When Li2NbBiO6 (R3) (R3 order with 50% unlike pairs) is calculated with SCAN (remark: doubtful: it includes the strain energy of another functional's geometry), the energy relative to the R3 order with 46% unlike pairs is 86.42 meV/atom.

We ran DFT-PBE on rhombohedral Sc2InAlO6 (R3) (R3-ordered, unlike-pair fraction 100%) (remark: doubtful: it includes the strain energy of another functional's geometry) and found that its energy relative to the R3 order with 46% unlike pairs is 6.419 meV/atom.

When rhombohedral CdZnSn2O6 (R3) (R3-ordered, unlike-pair fraction 50%) is calculated with DFT-PBEsol, the energy relative to the R3 order with 46% unlike pairs is 47.83 meV/atom.